compound & case & method & remark & core-level Hf 4f7/2 binding-energy shift (relative to the substrate's own line) [eV] \\
\hline
surface-hydroxylated m-HfO$_2$($\bar{1}$11) (2.3 OH_t and 2.3 OH_br per nm²) & surface Hf atom (bonded to 6 O, and to Cl of the adsorbate; 1.5 Å below the adsorbate-free surface's top heavy atom) beside intact adsorbed GeCl4, adsorbed at an areal density of 0.76/nm² & HSE06 ΔSCF on r2SCAN+rVV10 geometries & its lab check passed, but had no case like this; at best metastable, as a reacted form is lower; less sure for a transition metal in a compound & 0.33 \\